{"formula": "WGeSi", "sg": "Fdd2", "case": "on the lattice of TiGeSi", "xc": "DFT (PBEsol)", "N(E) within ~0.2 eV of EF [states/eV per atom]": 0.312, "direction-averaged ωp [eV]": 2.888, "ρ × λ (directional average) [10⁻¹⁶ Ω m²]": 25.34}
{"formula": "titanium aluminum germanide (Ti3AlGe)", "sg": "Pm-3m", "xc": "DFT (PBEsol)", "N(E) within ~0.2 eV of EF [states/eV per atom]": 0.930, "shear modulus (VRH average) [GPa]": 43.09, "isotropic Young's modulus in the Voigt–Reuss–Hill (VRH) scheme [GPa]": 112.7, "C11 [GPa]": 273.7, "C12 [GPa]": 9.16, "C44 [GPa]": 15.51}
{"formula": "HfZrN2", "sg": "P-6m2", "xc": "DFT (PBE)", "N(E) within ~0.2 eV of EF [states/eV per atom]": 0.271}
{"formula": "O1-LiTiS2", "case": "+1.6% biaxial strain in the (11-20) plane, other dimensions held", "xc": "r2SCAN meta-GGA", "N(E) within ~0.2 eV of EF [states/eV per atom]": 0.560, "mean Fermi speed [10⁵ m/s]": 3.431, "direction-averaged ωp [eV]": 3.616, "ρ × λ (directional average) [10⁻¹⁶ Ω m²]": 15.17, "strain-induced change in total energy [meV atom⁻¹]": 4.199, "average in-plane stress (tensile positive) [GPa]": 2.512}
{"formula": "ordered Cd0.5Zn0.5", "sg": "Fd-3m", "xc": "DFT-LDA", "N(E) within ~0.2 eV of EF [states/eV per atom]": 0.350, "mean Fermi speed [10⁵ m/s]": 14.91}
{"formula": "La-Cu compound LaCu2", "sg": "P6/mmm", "xc": "DFT (PBE)", "N(E) within ~0.2 eV of EF [states/eV per atom]": 0.615, "mean Fermi speed [10⁵ m/s]": 5.421}
{"formula": "Ag", "xc": "WC", "remark": "doubtful", "N(E) within ~0.2 eV of EF [states/eV per atom]": 0.259}
{"formula": "Ir-Al compound IrAl3", "sg": "P63/mmc", "case": "-3% biaxial strain in the (0001) plane", "xc": "WC", "N(E) within ~0.2 eV of EF [states/eV per atom]": 0.235}